compound, symmetry, method, V/N [Å3/atom]
Ba3SnS4, R3m, r2SCAN+rVV10, 31.4